Computed values

* dinickel orthosilicate spinel, point defect N_O, 1 in 16: r²SCAN a-axis lattice constant 8.036 Å, average distance from the dopant site to its nearest neighbor 1.758 Å, ΔV/V (per-atom volumes) -0.205 %